MoPd3 [R-3m] | DFT (r2SCAN) | absorption of a small sphere in water (400 to 700 nm) 9.8 μm²/μm³ | absorption of a small sphere in water (700 to 1350 nm) 2.6 μm²/μm³
C8H10Cl2N6Zn [C2/c] | r2SCAN+rVV10 | nearest neighbours (N–H) 1.01 Å | nearest neighbours (C–H) 1.08 Å | nearest neighbours (C–N) 1.32 Å | nearest neighbours (Zn–N) 2.03 Å | nearest neighbours (Zn–Cl) 2.24 Å
TaPt9Al2 [P4/mmm] | DFT (r2SCAN) | elastic constant (C11) 355 GPa | elastic constant (C12) 202 GPa | elastic constant (C13) 205 GPa | elastic constant (C33) 349 GPa | elastic constant (C44) 120 GPa | elastic constant (C66) 123 GPa
Ba2Mg2P3 [C2/m] | r2SCAN+rVV10 | bulk modulus 51 GPa
HgGa4Sb4Te [R3m] | DFT (r2SCAN) | r2SCAN gap without the coupling 0.22 eV
Sr3NiGa10 [Pmmm] | DFT (r2SCAN) | colour CIELAB (L*) 78 | colour CIELAB (a*) 0.00 | colour CIELAB (b*) 1 | colour CIELAB (C*) 1
SrMgTe2 [Pnma] | r2SCAN+rVV10 | energy above hull 101 meV/atom | cohesive energy 3.63 eV/atom | density 4.29 g/cm³ | formation energy with spin-orbit coupling -1.425 eV/atom
C3H9F6N3O2V2 [P222_1] | r2SCAN+U+rVV10 | mean Bader charge (V) 2.22 e | mean Bader charge (C) 0.64 e | mean Bader charge (O) -0.84 e | mean Bader charge (N) -1.29 e | mean Bader charge (H) 0.41 e | mean Bader charge (F) -0.75 e